| compound | symmetry | theory | average volume per atom [A^3/atom] |
|---|---|---|---|
| Cu₃CaSe₃ | R3̄ | DFT (r2SCAN) | 20.2 |
| Rh₃Co₃Mo₂ | Pm | DFT (r2SCAN) | 13.0 |
| Cs₃BSe₃O₁₂ | P2₁/c | DFT (r2SCAN) | 18.9 |
| BiY₄P₂ | Cmcm | r2SCAN+rVV10 | 26.2 |